First-principles data

Crystal	Symmetry	System	Functional	Remark	Pair interaction energy (negative = attractive) [eV]
Zr13Re2Te12	Cm	far pair	r2SCAN	doubtful	0.964
Zr2Co12GaSi6	Pm, No. 6	close dopant pair	HSE06	doubtful: it includes the strain energy of another functional's geometry	0.646
Mg7InCu2Ga2	I222, No. 23	close dopant pair	PET-OMat-S (machine-learned potential)	-	0.154
Zr7TaHg8	I4/mmm, No. 139	middle impurity pair	HSE06	doubtful: it includes the strain energy of another functional's geometry	-0.051
Zn2Pt19Ag15	Cm, No. 8	middle impurity pair	PET-MAD-S 1.6 (machine-learned potential)	-	-0.006
In8BiAs9	R3m, No. 160	large pair separation	HSE06	doubtful: it includes the strain energy of another functional's geometry	-0.076
Se18S8I	C2	middle pair	PET-OMat-S+D3(BJ) (machine-learned potential)	-	0.027
Ti4Ag2Al9Fe	Cm, No. 8	close dopant pair	r2SCAN	doubtful	0.541
Ta12MoW5	P-1, No. 2	large pair separation	EAM (force field)	-	0.004
Mn7VB8	Cc, No. 9	large pair separation	PET-OMat-S (machine-learned potential)	-	0.027
Na3Sr3La3O2F16	P1	middle pair	vdW-DF-cx	doubtful: it includes the strain energy of another functional's geometry	-0.011
Ba6Cu3Al2Ga19	P1	close pair	rev-vdW-DF2	doubtful: it includes the strain energy of another functional's geometry	0.141